Formula, Space group, Case, Method, Remark, Result, lab value
a-InGaO (In:Ga = 2:1), -, "O atom (bonded to 3 In and 1 Ga; 3.14 Å from the defect) at an O vacancy holding one H (charge +1; as H on metal; the missing O was bonded to 2 In and 2 Ga; nearest metals In at 1.9 Å, Ga at 2.0 Å, In at 2.1 Å, Ga at 2.9 Å and Ga at 3.6 Å)", HSE06 on r²SCAN geometries, such values missed their lab check; a learned potential made the glass; includes a lasting rearrangement of the glass, ¹⁷O quadrupole coupling C_Q (eQV_zz/h) 3.33 MHz, -
orthorhombic Hf0.5Zr0.5O2(100) on amorphous SiO2, -, "O vacancy (charge -2; 4.5 Å into the orthorhombic Hf0.5Zr0.5O2 from the interface; nearest its centre are Zr at 1.8 Å, Zr at 2.0 Å and Hf at 2.1 Å) in a stack", PBEsol on HSE06 geometries, atoms' shifts narrowly missed their lab check; one small model of the interface; the alloy is an ordered stand-in, "Zr 3d ΔBE due to the defect (initial state, single atom, r = 1.8 Å from the defect centre) -0.52 eV; Zr 3d ΔBE due to the defect (initial state, single atom, r = 2.0 Å from the defect centre) -1.08 eV; Hf 4f ΔBE due to the defect (initial state, single atom, r = 2.1 Å from the defect centre) -0.29 eV; O 1s ΔBE due to the defect (initial state, single atom, r = 2.5 Å from the defect centre) -0.08 eV; initial-state O 1s BE shift due to the defect for the atom with the lower of 2 distinct values 2.7 Å from its center -0.12 eV; initial-state contribution to the defect-induced O 1s binding-energy shift ΔE_B of an individual atom 2.7 Å from the defect center (algebraically higher of 2 distinct shifts at that distance) 0.20 eV", -
the reaction Sc(N(CH3)2)3* + H* → Sc(N(CH3)2)2* + HN(CH3)2* on Al/Sc-terminated Al3Sc(111) precovered with 10.3 H per nm², -, 2.03 nm² cell, harmonic transition-state theory on r²SCAN+rVV10//rev-vdW-DF2, "the same calculation in rev-vdW-DF2 missed its lab check on clean surfaces' barriers; the surface itself rearranges; the barrier may be too low, as DFT didn't follow the whole path; DFT didn't follow the whole path; may be too fast, as any rise to the separated fragments isn't counted", "common logarithm of the rate constant of the forward reaction in s⁻¹ per site, at 200 °C and unit coverages 3.4; common logarithm of the rate constant of the forward reaction in s⁻¹ per site, at 300 °C and unit coverages 5.1; common logarithm of the rate constant of the forward reaction in s⁻¹ per site, at 400 °C and unit coverages 6.3", -
a-InZnO (In:Zn = 1:3), -, "O atom (of a hydroxyl; neighbours Zn at 2.04 Å (which has 4 O), Zn at 2.05 Å (4 O), In at 2.21 Å (6 O); H at 1.005 Å; 1.01 Å from the defect) at interstitial H (charge +1; as a hydroxyl; nearest metals Zn at 2.3 Å, Zn at 2.4 Å, In at 2.7 Å, Zn at 2.9 Å and Zn at 3.2 Å)", r²SCAN with half a core hole, such values missed their lab check; a learned potential made the glass; includes a lasting rearrangement of the glass, "defect-induced shift of the same atom's O K-edge onset 1.77 eV; O K-edge XANES centroid shift (same atom, with defect minus without) 1.75 eV", -
adsorbed SiH2Cl on the Si-terminated (10-12) surface of TaSi2 at a preadsorbed Si coverage of 11.8 atoms nm⁻², -, lateral cell area: 1.53 nm², optB88-vdW//rev-vdW-DF2, the same calculation in rev-vdW-DF2 missed its lab check on clean surfaces, "ΔE_form with SiH4, HCl and H2 gases as the energy reference -1.73 eV; change in adsorbate binding energy from the clean surface (positive = weakened, negative = strengthened) -0.15 eV", -
wurtzite GaN, P63mc, "Mn on Ga's site next to Si on Ga's site, charge +1, spin 2, about Cs symmetry", DD-PBE0 on HSE06 geometries, -, combined contribution of all gallium atoms to the net spin magnetisation 0.10 electrons; combined contribution of all manganese atoms to the net spin magnetisation 3.78 electrons; combined contribution of all nitrogen atoms to the net spin magnetisation 0.11 electrons; combined contribution of all silicon atoms to the net spin magnetisation 0.01 electrons, -
antiparallel bilayer of H-WTe2 on SnS2 sliding from AbC AcA to AbC BaB stacking, -, "stacking sequence read from the bottom up, capital letters denote anions, lattice-matched by strain", HSE06-D3(BJ) on r²SCAN+rVV10 geometries, "not checked against measurements; rough, as the gap is nearly or fully closed", change in electrostatic potential difference across the slab (vacuum above minus vacuum below) -162.6 mV; switchable 2D polarisation (half the magnitude of the change in vertical dipole per unit area) 0.720 pC/m, -
amorphous SiO2 with 4.1 OH per nm², -, "band of the twist of CH2 bonded to C and N (mixed with the wag of CH2 bonded to C and N; the higher in wavenumber of 2 such; one mode per cell) at the reacting site before the step (O)2Hf(NEtMe)2* + H2O → (O)2Hf(NEtMe)(OH)* + HNEtMe (earlier: Hf(NEtMe)4 binds at O-H and loses NEtMe as HNEtMe, then the grafted group loses NEtMe as HNEtMe to another O-H), 1.5 nm² cell", rev-vdW-DF2, "such values missed their lab check in r2SCAN+rVV10; one small patch, and a learned potential made the glass", wave number (harmonic) 1306 cm⁻¹, -
a-GaZnO (Ga:Zn = 2:1), -, "O atom (bonded to 2 Ga and 1 Zn; 3.46 Å from the defect) at an O vacancy holding one H (charge -1; as H on metal; the missing O was bonded to 2 Ga and 1 Zn; nearest metals Ga at 1.4 Å, Zn at 1.8 Å, Ga at 2.2 Å, Ga at 3.1 Å and Ga at 3.2 Å)", r2SCAN, such values missed their lab check; a learned potential made the glass; metals trap two of the electrons, ¹⁷O quadrupole coupling C_Q (eQV_zz/h) 4.92 MHz; quadrupolar asymmetry parameter η_Q 0.71, -
(0001) surface of β-Si3N4 bearing 6.0 NH2 and 6.0 NH per square nanometer, -, "band of the symmetric N-H stretch of weakly hydrogen-bonded NH2 bonded to Si (one mode per cell) at the reacting site before the step N-H* + SiCl4 → N-SiCl3* + HCl, A_cell = 1.5 nm²", r²SCAN+rVV10, not checked against measurements, out-of-plane IR intensity per cell 0.0 km/mol, -
F interstitial near the amorphous HfO2/amorphous InGa3Zn2O8 interface, -, "depth of 5.4 Å in amorphous InGa3Zn2O8 from interface 1, 1 Ga neighbor(s) in charge state +1, 2 Zn neighbor(s) in charge state -1", HSE06, one site in one model; includes a wider rearrangement of the stack; involves a charge at which the stack's own anions bond to each other; the defect moves or rebonds away from this site; this method missed its lab check, "disproportionation energy U_eff for 2 D^q → D^(q+1) + D^(q−1), q = 0 -1.85 eV", -
monoclinic HfO2(001) hydroxylated to 7.6 bridged OH groups/nm², -, "N atom (in C4H12HfN2; bonded to 2 C and Hf) of the adsorbed product of the step O-H* + O-Hf(NMe2)3* → (O)2Hf(NMe2)2* + HNMe2 (earlier: Hf(NMe2)4 binds at O-H and loses NMe2 as HNMe2), areal coverage of 0.95 per square nanometer", r²SCAN ΔSCF on r²SCAN+rVV10 geometries, "its lab check passed, but had no case like this; the product may have lower forms", binding energy E_b of the nitrogen 1s level with respect to the vacuum level of the surface without adsorbates (calibrated to one measured line) 402.91 eV, -
wurtzite cadmium selenide, "P63mc, hexagonal", substitutional nickel impurity at the cadmium site (Ni_Cd), r²SCAN+rVV10 with HSE06 band edges, "spin-orbit coupling matters here, and is left out; less sure for a partly filled d or f shell; this method missed its lab check", charge-state transition level (+1/0) referenced to the VBM 0.25 eV; charge-state transition level (+1/0) under the CBM 1.33 eV, "CdSe (P63mc): defect level above the valence band = 0.3 eV (for Ni, single donor (0/+))"
"TiN(111), with a full layer of NH in the places of the next N", -, "reaction N-H* + ZrCl4 → N-ZrCl3* + HCl (first ligand exchange), lateral cell area of 0.93 nm²", rev-vdW-DF2//r²SCAN+rVV10, r2SCAN+rVV10 missed its lab check on barriers, "activation barrier from the adsorbed state 0.46 eV; transition-state energy relative to the separated reactants -0.96 eV; reverse barrier from the adsorbed products 0.45 eV; ΔE‡_overall, largest rise from any state to a subsequent one, desorption step included 0.46 eV", -
zircon-type ZrSiO4, -, "defect pair of a substitutional phosphorus impurity at the silicon site and interstitial hydrogen (P_Si–H_i), charge -2, C1 symmetry, atom: the defect's H, with 1 P as neighbours", r2SCAN, the structure may be metastable in r2SCAN, "ω_E (stiffest axis, all other atoms clamped) 2516 cm⁻¹; Einstein wavenumber along the intermediate principal axis (all other atoms fixed) 1486 cm⁻¹; ν̃_E (softest axis, all other atoms fixed) 663 cm⁻¹", -
amorphous In-Ga oxide (In:Ga = 3:1), -, "H atom (of a hydroxyl; nearest O at 0.978 and 2.44 Å; its O has Ga at 1.94 Å (which has 4 O), In at 2.29 Å (5 O), In at 2.35 Å (6 O)) at interstitial H (charge +1; as a hydroxyl; nearest metals Ga at 2.4 Å, In at 2.6 Å, In at 2.7 Å, In at 3.4 Å and In at 3.6 Å)", HSE06 on r²SCAN geometries, "such values missed their lab check, which had only other elements; a learned potential made the glass", C_Q(²H) 0.267 MHz; quadrupolar asymmetry parameter η_Q 0.04, -
one Ca atom on free-standing monolayer 1H-MoSe2 with two neighbouring empty Se columns, -, -, HSE06+rVV10 on r²SCAN+rVV10 geometries, not checked against measurements; assumes that the spin changes freely; leaving the opening costs more, "ΔE‡ for passage through the sheet, relative to the landing site 0.98 eV", -
interstitially incorporated Rh in amorphous Nb2O5, -, "q = +1, midgap Fermi level, mean over the most stable site in each supercell", PBEsol on r²SCAN geometries, not checked against measurements; a learned potential made the glass; the glass settled further in some cells, dissolution energy relative to bulk Rh 0.84 eV; solution energy (atomic Rh reference) -5.83 eV, -
corundum (aluminium oxide), -, "substitutional cobalt impurity at the aluminum site (Co_Al), charge -1, spin 3/2, about C3 symmetry, nucleus: O with 3 Al at 1.81 to 1.92 Å and 1 Co at 1.97 Å, 1.97 Å from the atom with the most spin, mean of 3 alike", PBEsol on HSE06 geometries, -, isotropic hyperfine parameter a for ¹⁷O -13.8 MHz; ¹⁷O dipolar hyperfine coupling T (A∥ = a_iso + 2T) -3.56 MHz; C_Q(¹⁷O) 1.95 MHz; local spin population from Voronoi analysis 0.070 electrons, -
a Si dangling bond (backed by three N) with added OH near the interface of Si3N4 on the polar faces of Al0.25Ga0.75N, -, "1.0 Å into the amorphous Si3N4 from interface 2, the N face, (000-1), of Al0.25Ga0.75N against Si3N4", HISS, "one site in one model; the site was built around H, so may be tight; a lower structure may be missing; not checked against measurements", "passivation reaction energy (negative = exothermic) with O2 and H2 molecules as reservoirs, E_F at mid-gap of Al0.25Ga0.75N -4.22 eV; passivation reaction energy (negative if exothermic) from H2O, releasing 1/2 H2, Fermi level at mid-gap of Al0.25Ga0.75N -1.46 eV", -
SiC (silicon carbide), "P63mc, hexagonal", "substitutional Ta on the Si site at the Si-core 90° Shockley partial in the basal plane, 4H polytype, Burgers vector 1/3⟨1-100⟩, line along ⟨11-20⟩, glide plane (0001), core structure: glide set, with the single-period reconstruction, one defect per 12.3 Å of line", r2SCAN, -, "Ta nearest-neighbour distance at the dislocation core (q = +1) 2.03 Å; Löwdin atomic charge of Ta at the dislocation core (defect charge state +1) 1.28 e; distance of the lowest-energy site from the dislocation core centre, charge state +1 2.4 Å; excess Voronoi volume of its most stable site in the clean dislocation core, for charge state +1 6.2 %", -
"ZrO2:Y (Pca2₁, 12.5% cation-site substitution, 3.12% of O sites vacant for charge balance)", -, "(001)-oriented film at 0% biaxial strain, single Zr28Y4O62 special quasirandom structure", PBEsol, not checked against measurements; a more distorted form of the stress-free polar phase is lower, unit-cell dimension a 5.268 Å; unit-cell dimension along the b axis 5.090 Å; lattice parameter c 5.140 Å, -
Sr-deficient SrZrO3 perovskite (1 Sr vacancy and 2 H on interstitial sites per 8 f.u.), -, "Pm-symmetry configuration, lowest in energy of those found, stress σ = 0, pseudocubic directions with c ≥ b ≥ a", PBEsol on r²SCAN+rVV10 geometries, not checked against measurements, "avg. Sr Born effective charge (BEC, aa component) 2.46 e; average Born dynamical charge of Sr along b 2.48 e; avg. Sr Born effective charge (BEC, cc component) 2.52 e; avg. Zr Born effective charge (BEC, aa component) 5.96 e; average Born dynamical charge of Zr along b 6.02 e; avg. Zr Born effective charge (BEC, cc component) 5.47 e", -
a single Rh adatom on Ag(100), -, -, transition-state theory on r²SCAN+rVV10, this method missed its lab check on barriers, adatom hop rate per path along the easy diffusion direction at 25 °C 0.0025 s⁻¹; adatom hop rate per path along the easy diffusion direction at 100 °C 2.7 s⁻¹; adatom hop rate per path along the easy diffusion direction at 250 °C 7800 s⁻¹; adatom hop rate per path along the easy diffusion direction at 400 °C 650000 s⁻¹, -